Calculated properties

When a metal with a share of the trapped electrons at interstitial H (charge -1; with two electrons trapped on metals) in amorphous InGaZnO4 of low density (5.24 g/cm³) is calculated with HSE06 on r²SCAN geometries (remark: such values missed their lab check; a learned potential made the glass; most sites include a lasting rearrangement of the glass; most sites are probably less stable than at charge +1), the average magnitude of C_Q(⁷¹Ga) over 11 such Ga sites is 23.3 MHz, the minimum magnitude of C_Q(⁷¹Ga) over 11 such Ga sites is 12.5 MHz, the ⁷¹Ga QCC magnitude (C_Q), max. of 11 sites where the metal is Ga is 36.4 MHz and the 1σ scatter in the magnitude of C_Q(⁷¹Ga) over 11 sites occupied by Ga is 8.5 MHz.
When the nearest metal to an H on metal at an O vacancy holding one H (charge -1; with two electrons trapped on metals) in amorphous multicomponent oxide with In, Ga and Zn cations in a mole ratio of 1:3:6 is calculated with r2SCAN (remark: such values missed their lab check; a learned potential made the glass; most sites may ionize in a larger cell; most sites are probably less stable than at charge +1), the average magnitude of C_Q(⁷¹Ga) over 11 such Ga sites is 21.0 MHz, the minimum magnitude of C_Q(⁷¹Ga) over 11 such Ga sites is 10.7 MHz, the ⁷¹Ga QCC magnitude (C_Q), max. of 11 sites where the metal is Ga is 29.1 MHz and the 1σ scatter in the magnitude of C_Q(⁷¹Ga) over 11 sites occupied by Ga is 6.4 MHz.
We ran LAK on r²SCAN geometries on the nearest metal to an H on metal at interstitial H (charge -1) in amorphous In-Ga-Zn oxide (In:Ga:Zn = 3:1:2) (remark: such values missed their lab check; a learned potential made the glass; some sites aren't minima in HSE06; some sites include a lasting rearrangement of the glass; most sites probably have a lower form) and found that its average magnitude of C_Q(⁷¹Ga) over 5 such Ga sites is 17.5 MHz, its minimum magnitude of C_Q(⁷¹Ga) over 5 such Ga sites is 7.8 MHz, its ⁷¹Ga QCC magnitude (C_Q), max. of 5 sites where the metal is Ga is 27.8 MHz and its 1σ scatter in the magnitude of C_Q(⁷¹Ga) over 5 sites occupied by Ga is 7.8 MHz.
When the nearest metal to an H on metal at an O vacancy holding two H (charge +2) in amorphous multicomponent oxide with In, Ga and Zn cations in a mole ratio of 2:3:1 is calculated with r2SCAN (remark: such values missed their lab check; a learned potential made the glass; some sites include a lasting rearrangement of the glass), the average magnitude of C_Q(⁷¹Ga) over 8 such Ga sites is 17.2 MHz, the minimum magnitude of C_Q(⁷¹Ga) over 8 such Ga sites is 6.9 MHz, the ⁷¹Ga QCC magnitude (C_Q), max. of 8 sites where the metal is Ga is 27.6 MHz and the 1σ scatter in the magnitude of C_Q(⁷¹Ga) over 8 sites occupied by Ga is 7.3 MHz.